crystal & system & functional & dipole moment [D] & HOMO energy [eV] & computed HOMO-LUMO gap [eV] & zero-point energy [kJ/mol] & standard entropy at 298 K [J/(mol K)] & harmonic wavenumber of the strongest infrared band [cm-1] \\
\hline
gaseous SiF3(dmae) & dmae: 2-dimethylaminoethoxo & PBE0-D3(BJ) & 6.62 & -8.40 & 7.94 & 412.7 & 421 & 864 \\